## ordered Hf$_{0.5}$Ti$_{0.5}$O$_{2}$ [P2$_{1}$2$_{1}$2], neutral vacancy on the Hf sublattice (VHf), 24 atoms per supercell
PBE results
net spin magnetic moment per cell: 4 μB
largest local magnetic moment (spin contribution): 0.395 μB

## zinc-blende Si$_{0.5}$Ge$_{0.5}$, neutral vacancy on the Ge sublattice (VGe), 32 atoms per supercell
HSE06 results
remark: doubtful
net spin magnetic moment per cell: 0.500 μB
largest local magnetic moment (spin contribution): 0.040 μB

## ordered In$_{0.6}$Ga$_{0.4}$P$_{0.2}$As$_{0.8}$ [Cm], neutral vacancy on the As sublattice (VAs) (next to 3 Ga and 1 In), 30 atoms per supercell
HSE06 results
remark: doubtful
net spin magnetic moment per cell: 0.497 μB
largest local magnetic moment (spin contribution): 0.078 μB

## ScInAl$_{4}$N$_{6}$ [Cm], Pb substitutional on Al (PbAl) (site 2 of 2), on 1 of 12 sublattice sites
PBE results
net spin magnetic moment per cell: 0.929 μB
largest local magnetic moment (spin contribution): 0.259 μB

## ordered CaHf$_{0.75}$Zr$_{0.25}$S$_{3}$ [Pm], neutral vacancy on the S sublattice (VS) (site 7 of 12), 40 atoms per supercell
PBEsol results
remark: doubtful
net spin magnetic moment per cell: 0.379 μB
largest local magnetic moment (spin contribution): 0.084 μB

## Mg4AsBr3Cl2 [P31m], neutral Mg vacancy (next to 2 As and 3 Br), 30-atom cell
PBEsol results
net spin magnetic moment per cell: 2 μB
largest local magnetic moment (spin contribution): 0.337 μB

## zinc-blende GeC, P substitutional on C (PC), doped with 25% phosphorus
LDA results
remark: doubtful
net spin magnetic moment per cell: 0.446 μB
largest local magnetic moment (spin contribution): 0.061 μB

## GeSi$_{2}$N$_{4}$ [Cc], Sb substitutional on Ge (SbGe), on 1 of 4 sublattice sites
PBE results
net spin magnetic moment per cell: 0.926 μB
largest local magnetic moment (spin contribution): 0.164 μB